When FeAl (Pm-3m) (under uniaxial tension along [110], all other stress components relaxed) is calculated with DFT-PBEsol (remark: not checked against measurements; in r2SCAN an instability sets in before the peak), the engineering tensile strain at the peak stress is 27.5 %.
When an ordered alloy with boron at a site fraction x = 1/8 on the indium sublattice of InP (F-43m) (neutral In7BP8 supercell, space group F-43m, uniaxial tension along [111], all other stress components relaxed) is calculated with DFT-r2SCAN (remark: not checked against measurements; the structure may change to another form before the highest stress; earlier instabilities weren't tested), the engineering tensile strain at the peak stress is 21.4 % and the change in the ideal tensile strength from the pure host's is -13.9 %.
When HfS2 (P-3m1) (1T, tension along [0001], other stresses relaxed) is calculated with optB88-vdW (remark: not checked against measurements), the engineering tensile strain at the peak stress is 12.5 %.
We ran RPBE on Ga2O3 (R-3c) (corundum phase, under uniaxial tensile stress in the [0001] direction) (remark: not checked against measurements; in r2SCAN an instability sets in before the peak) and found that its engineering tensile strain at the peak stress is 16.8 %.
We ran DFT-PBEsol on BaZrO3 (Pm-3m) (cubic perovskite structure, in tension along [100], other stresses relaxed) (remark: not checked against measurements; in r2SCAN an instability sets in before the peak) and found that its engineering tensile strain at the peak stress is 22.5 %.
We ran r2SCAN+rVV10 on MoS2 (P6_3/mmc) (2H phase, stretched in the [0001] direction, transverse and shear stresses relaxed) (remark: not checked against measurements) and found that its engineering tensile strain at the peak stress is 11.3 %.
When Ru (Fm-3m) (under uniaxial tension along [110], all other stress components relaxed) is calculated with DFT-r2SCAN (remark: not checked against measurements; in r2SCAN an instability sets in before the peak), the engineering tensile strain at the peak stress is 15 %.
We ran RPBE on CdS (P63mc) (wurtzite structure, in tension along [0001], other stresses relaxed) (remark: not checked against measurements) and found that its engineering tensile strain at the peak stress is 13.1 %.
We ran RPBE on AlP (F-43m) (under uniaxial tension along [100], all other stress components relaxed) (remark: not checked against measurements; in r2SCAN an instability sets in before the peak) and found that its engineering tensile strain at the peak stress is 35 %.